Compound  System  Functional  Remark  Core-level Mo 3d5/2 binding energy (from the Fermi level, calibrated to one measured line) [eV]  Core-level Mo 3d5/2 binding-energy shift (relative to the substrate's own line) [eV]  Initial-state part of the Mo 3d5/2 shift (relative to the substrate's own line) [eV]  Final-state (screening) part of the Mo 3d5/2 shift (relative to the substrate's own line) [eV]
Mo(110) (clean surface)  surface Mo atom (bonded to 10 Mo, and to O of the adsorbate; 0.1 Å above the adsorbate-free surface's top heavy atom) beside reacted WOCl4 (split into Cl3OW (on Mo) and Cl (on Mo)), coverage 0.89 per nm²  r²SCAN ΔSCF on r²SCAN+rVV10 geometries  its lab check passed, but had no case like this; other products may be lower  227.95  0.06  0.18  -0.12